Calculated properties

Crystal, System, Functional, Remark, Result
fluorinated wz-ZnO(10-10) (11.9 F/nm²) with adsorbed SiHCl3, "molecular adsorption, coverage 0.75 nm⁻²", r²SCAN+rVV10, "not checked against measurements; the surface is metastable, as it has a lower form; at best metastable, as a reacted form is lower in r2SCAN+rVV10", adsorption energy (negative if bound) -0.55 eV
Sn substituting for Al at the Σ5 (310)[001] symmetric tilt grain boundary in CsCl-type NiAl, one solute atom per 0.78 nm², PBEsol, not checked against measurements, Rice-Wang change in the work of separation per solute atom (negative if embrittling) (solute at its most stable site on either fracture surface) -0.86 eV
neutral Co atom interacting with a neutral Tc atom in vacuum, "spin treatment: unrestricted, state: lowest found", scalar-relativistic LDA, unlike r2SCAN's, net number of unpaired spins (0.35 Å apart) 0.00; net number of unpaired spins (0.6 Å apart) 2; net number of unpaired spins (1.5 Å apart) 0.00; net number of unpaired spins (2 Å apart) 4
monoclinic HfO2, "Li_Hf defect, spin-polarized, total moment 1 μB at charge state -2 and 0 μB at charge state -3", HSE06, one charge is never the lowest (negative U); from an extrapolated curve; such values missed their lab check, "relaxation energy (charge -2, from the geometry of charge -3) 1.21 eV; Huang Rhys factor (charge -2, from the geometry of charge -3) 34"
film of Al2O3 on SiO2-covered Si(001), mean line of the regular Al atoms inside the amorphous Al2O3 in a stack, r²SCAN ΔSCF on HSE06 geometries, one small model of the interface, "core-level Al 2p binding energy (from the valence band maximum of Si, calibrated to one measured line) 75.52 eV"
gas-phase ion-pair dissociation e⁻ + Nb(O)H3 → NbH3⁺ + O⁻ + e⁻, -, B2GP-PLYP-D3(BJ)//ωB97X-D3(BJ), not checked against measurements, thermochemical threshold energy at 0 K 14.82 eV
non-crystalline Si3N4, "reaction Si-N + HF → Si-F + H-N of one molecule with one Si-N bond, single 1.78 Å bond picked for low TS energy, attacked Si 4-fold coordinated by N, leaving N 3-fold coordinated by Si with its other bonds at 116° and 125° to this one", PBE0-D3(BJ) on r²SCAN+rVV10 geometries, not checked against measurements; a learned potential made the glass, energy of the molecule beside the bond before it reacts (relative to the free gas and the empty glass) 0.22 eV
Mg_Ti in a-Ti42Si8N50, site-averaged, r2SCAN, not checked against measurements; a learned potential made the glass; some hops don't start from their lowest state; sites were chosen for an easy hop of the host's atom, barrier to hop into a neighbouring Ti vacancy 0.55 eV
Ti(CH3)Cl2* dissociation to TiCl2* + CH3* on Si-terminated TiSi2 (C54) (111), -, harmonic transition-state theory on r²SCAN+rVV10//rev-vdW-DF2, the same calculation in rev-vdW-DF2 missed its lab check on barriers, "log10 of the backward rate constant in s⁻¹ (300 °C, per site at unit coverages) 7.7"
"aqueous GeH(SiH3)F-SiH3 + HF reaction (Ge–Si cleavage, SiGe cluster model)", "extra explicit waters: 3, etchant: 1 M, mechanism: associative", ωB97M-V/SMD//B3LYP-D4, "this method missed its lab check; in ωB97M-V/SMD it lies below a neighboring minimum, so is no barrier from that side", "Gibbs energy of the first transition state relative to the separated reactants (Ge-F forms and 2 H transfers, 25 °C) 37.0 kJ/mol"
Zr-O bond breaking by H2O in the water-solvated Zr(OH)3-OZr(OH)3 cluster model of ZrO2, "3 extra explicit H2O, pure water, hydrolysis reaction", LC-ωPBE-D3(BJ)/SMD//B3LYP-D4, "this method missed its lab check; the metal has fewer neighbors than in many solids, so may react far more easily than its film; the metal may hold too few waters; ωB97M-V's barriers on metals are below measured ones; forms with a further bridge, which can be much lower, were left out", "Gibbs energy barrier at 25 °C (largest rise from the reactants or any minimum reached first) 54.3 kJ/mol; log10 of the Eyring rate per bond in s⁻¹ (25 °C, in pure water) 3.3"
hydroxylated α-Al2O3(0001) surface (15.3 bridging OH nm⁻²), "reaction O-H* + O-SiCl3* → (O)2SiCl2* + HCl (later ligand exchange; following O-H* + SiCl4 → O-SiCl3* + HCl; the grafted Si is bonded to one O of the surface), 1.37 nm² surface cell", r²SCAN+rVV10, -, length of the new Si-O bond in the product 1.65 Å